At the r2SCAN on HSE06 geometries level, a pair made of a B-on-N antisite defect and the N vacancy in h-BN (at the measured lattice, charge 0, spin 1/2, about Cs symmetry, nucleus: B with 1 N at 1.49 Å and 1 B at 1.63 Å, 1.63 Å from the atom with the most spin) (remark: in a test radical the isotropic part was over 25% off the all-electron value) shows an isotropic ¹¹B hyperfine coupling a of 28.4 MHz and an axial ¹¹B hyperfine coupling b (A∥ = a + 2b) of 12.5 MHz.
According to r2SCAN on HSE06 geometries, B on Si's site next to Ge on Si's site in β-Si3N4 (P63/m) (charge 0, spin 1/2, about Cs symmetry, nucleus: B with 4 N at 1.58 to 1.69 Å, part of the defect, 1.69 Å from the atom with the most spin) (remark: in a test radical the isotropic part was over 25% off the all-electron value) has an isotropic ¹¹B hyperfine coupling a of -16.2 MHz and an axial ¹¹B hyperfine coupling b (A∥ = a + 2b) of 1.50 MHz.
At the PBEsol on HSE06 geometries level, a pair made of a B atom occupying a Si lattice site and a Sc atom occupying a Si lattice site in 4H-SiC (4H polytype, charge -1, spin 1/2, on the hexagonal site of Si and the quasi-cubic site of Si, about Cs symmetry, nucleus: B with 4 C at 1.69 to 1.82 Å, part of the defect, 1.69 Å from the atom with the most spin) shows an isotropic ¹¹B hyperfine coupling a of -14.1 MHz, an axial ¹¹B hyperfine coupling b (A∥ = a + 2b) of 1.18 MHz, a quadrupole coupling eQVzz/h of ¹¹B of -0.40 MHz and a net spin on the atom (in its Voronoi cell) of 0.006 electrons.
According to PBEsol on HSE06 geometries, a pair made of a B atom occupying a Mg lattice site and the O vacancy in rock-salt MgO (charge 0, spin 1/2, about Cs symmetry, nucleus: B with 2 O at 1.50 Å and 3 Mg at 2.48 to 2.51 Å, part of the defect and with the most spin) has an isotropic ¹¹B hyperfine coupling a of 572 MHz, an axial ¹¹B hyperfine coupling b (A∥ = a + 2b) of 26.8 MHz, a quadrupole coupling eQVzz/h of ¹¹B of -1.47 MHz and a net spin on the atom (in its Voronoi cell) of 0.500 electrons.
At the HSE06 level, a pair made of an Al atom occupying a Si lattice site and a B atom occupying a Si lattice site in sinoite (Si2N2O) (charge -1, spin 1/2, about C1 symmetry, nucleus: B with 1 O at 1.46 Å and 3 N at 1.57 to 1.62 Å, part of the defect, 1.62 Å from the atom with the most spin) (remark: in a test radical the isotropic part was over 25% off the all-electron value) shows an isotropic ¹¹B hyperfine coupling a of -15.0 MHz and an axial ¹¹B hyperfine coupling b (A∥ = a + 2b) of 2.22 MHz.
At the DD-PBE0 on HSE06 geometries level, a pair made of a B atom occupying an Al lattice site and a Mg atom occupying an Al lattice site in 2H-AlN (charge +1, spin 1, about Cs symmetry, nucleus: B with 3 N at 1.48 to 1.53 Å, part of the defect, 2.76 Å from the atom with the most spin) shows an isotropic ¹¹B hyperfine coupling a of 0.14 MHz, an axial ¹¹B hyperfine coupling b (A∥ = a + 2b) of 0.28 MHz, a quadrupole coupling eQVzz/h of ¹¹B of 3.63 MHz and a net spin on the atom (in its Voronoi cell) of 0.001 electrons.
According to HSE06, a pair made of a B atom occupying a Si lattice site and K in an interstitial position in alpha-quartz SiO2 (charge +1, spin 1/2, about C1 symmetry, nucleus: B with 3 O at 1.35 to 1.38 Å, part of the defect, 2.79 Å from the atom with the most spin) (remark: in a test radical the isotropic part was over 25% off the all-electron value) has an isotropic ¹¹B hyperfine coupling a of -0.32 MHz and an axial ¹¹B hyperfine coupling b (A∥ = a + 2b) of 1.01 MHz.